First-principles data

## Mo2WTe6 (C2/m)
rev-vdW-DF2 results
ρ: 8.028 g/cm^3
average distance from each atom to its closest neighbor: 2.712 Å
lattice constant a: 17.50 Å
cell length b: 3.515 Å
c-axis length: 8.161 Å
lattice parameter β (conventional cell): 109.9 °

## Mg2PtAl (P63/mmc)
GGA-PBEsol results
average volume per atom: 17.6 Å³ per atom

## Li3MgRe2Pd18 (I4mm)
HSE results
remark: doubtful: it includes the strain energy of another functional's geometry
heat of formation: -0.21 eV/atom

## ZnAlSbSe (R3m)
WC results
elastic constant C33: 101.9 GPa
elastic constant C44: 22.88 GPa
polycrystalline Poisson's ratio ν (Hill average): 0.295
longitudinal acoustic velocity (polycrystalline average): 4.397 km/s
transverse elastic wave velocity in the polycrystal: 2.370 km/s
θ_D^el: 264.1 K